DFT results

At the r²SCAN level, Ca4IrBi (space group C2/c, No. 15) shows an unscreened plasma frequency of 1.84 eV, a root-mean-square Fermi velocity of 3.11 ×10⁵ m/s, an interconnect figure of merit ρλ of 47.9 ×10⁻¹⁶ Ω m², a minimum plasma energy ħω_p of 1.49 eV, a plasma frequency along the direction where it is highest of 2.11 eV and a resistivity–mean free path product along the best axis of 36.2 ×10⁻¹⁶ Ω m².

According to r²SCAN, Mn3Ir5 (space group Cmmm) has an unscreened plasma frequency of 4.69 eV, a root-mean-square Fermi velocity of 3.93 ×10⁵ m/s, an interconnect figure of merit ρλ of 9.90 ×10⁻¹⁶ Ω m², a minimum plasma energy ħω_p of 4.30 eV, a plasma frequency along the direction where it is highest of 4.97 eV and a resistivity–mean free path product along the best axis of 8.48 ×10⁻¹⁶ Ω m².

According to r²SCAN, Ti2MnFePt2Ga2 (space group P-4m2, No. 115) has an unscreened plasma frequency of 2.45 eV, a root-mean-square Fermi velocity of 2.32 ×10⁵ m/s, an interconnect figure of merit ρλ of 20.9 ×10⁻¹⁶ Ω m², a minimum plasma energy ħω_p of 2.39 eV, a plasma frequency along the direction where it is highest of 2.48 eV and a resistivity–mean free path product along the best axis of 19.8 ×10⁻¹⁶ Ω m².

According to r²SCAN+rVV10, AuAsTe (space group Ima2, No. 46) has an unscreened plasma frequency of 4.19 eV, a root-mean-square Fermi velocity of 7.52 ×10⁵ m/s, an interconnect figure of merit ρλ of 22.5 ×10⁻¹⁶ Ω m², a minimum plasma energy ħω_p of 2.38 eV, a plasma frequency along the direction where it is highest of 4.93 eV and a resistivity–mean free path product along the best axis of 16.9 ×10⁻¹⁶ Ω m².

At the r²SCAN level, Ba3YMg4 (space group P4/mmm, No. 123) shows an unscreened plasma frequency of 3.08 eV, a root-mean-square Fermi velocity of 4.40 ×10⁵ m/s, an interconnect figure of merit ρλ of 23.6 ×10⁻¹⁶ Ω m², a minimum plasma energy ħω_p of 2.28 eV, a plasma frequency along the direction where it is highest of 3.41 eV and a resistivity–mean free path product along the best axis of 19.2 ×10⁻¹⁶ Ω m².

According to r²SCAN, LaMgAuSn (space group F-43m, No. 216) has an unscreened plasma frequency of 2.36 eV, a root-mean-square Fermi velocity of 5.89 ×10⁵ m/s and an interconnect figure of merit ρλ of 57.2 ×10⁻¹⁶ Ω m².

At the r²SCAN level, Ti2FeRh5B2 (space group P4/mbm, No. 127) shows an unscreened plasma frequency of 2.91 eV, a root-mean-square Fermi velocity of 2.82 ×10⁵ m/s, an interconnect figure of merit ρλ of 17.6 ×10⁻¹⁶ Ω m², a minimum plasma energy ħω_p of 1.56 eV, a plasma frequency along the direction where it is highest of 4.53 eV and a resistivity–mean free path product along the best axis of 7.37 ×10⁻¹⁶ Ω m².

At the r²SCAN level, C14 Laves phase TbRe2 shows an unscreened plasma frequency of 3.88 eV, a root-mean-square Fermi velocity of 3.84 ×10⁵ m/s, an interconnect figure of merit ρλ of 14.0 ×10⁻¹⁶ Ω m², a minimum plasma energy ħω_p of 3.80 eV, a plasma frequency along the direction where it is highest of 4.04 eV and a resistivity–mean free path product along the best axis of 12.4 ×10⁻¹⁶ Ω m².